DFT results

At the HSE level, Li2CaOSe (space group P4/mmm, no. 123) shows a theoretical min. direct gap of 3.869 eV.
According to SevenNet-l3i5 (machine-learned potential), In3Al4SbAs6 (space group Cm, no. 8) has a volume of 27.0 Å³ per atom.
At the HSE level, ordered MgS0.25Se0.75 (space group Pm-3m, no. 221) (at 3 GPa) shows a theoretical band gap of 2.88 eV.
According to HSE, Mg6ZnO7 (space group I4/mmm, no. 139) (+0.8% biaxial strain in the (110) plane) has a theoretical band gap of 4.65 eV.
At the rSCAN level, HfIrRhIn (space group I-4m2, no. 119) shows a volume of 16.8 Å³ per atom.
At the r²SCAN+rVV10 level, SnSTe (space group C2/m, no. 12) (+1.6% biaxial strain in the (100) plane) shows a volume of 29.2 Å³ per atom.
At the HISS level, cubic GaSb (+2.4% shear strain between [001] and [110]) shows a theoretical min. direct gap of 1.039 eV. Measurements on unstrained GaSb (F-43m) find a band gap of 0.68 eV (300 K).
At the r²SCAN level, IrRh3 (space group P4/mmm, no. 123) shows a (ρλ)_ab of 3.834 10⁻¹⁶ Ω m² and a ρλ along the c-axis of 4.075 10⁻¹⁶ Ω m².